First-principles data

## AgMn3O8 in C2/m
r²SCAN+U results
mean phonon frequency: 366 cm-1
Debye temperature of the mean phonon frequency: 703 K
widest phonon gap: 153 cm-1
zero point energy: 68.2 meV/atom
isochoric specific heat at 298 K: 0.564 J/(g K)

## delafossite LaCuO₂, conduction electrons
r²SCAN+SOC results
Seebeck coefficient at 900 K (doping 1e+18 per cm³): -720 μV/K
Seebeck coefficient at 900 K (doping 1e+19 per cm³): -522 μV/K
Seebeck coefficient at 900 K (doping 1e+20 per cm³): -326 μV/K
Seebeck coefficient at 900 K (doping 1e+21 per cm³): -146 μV/K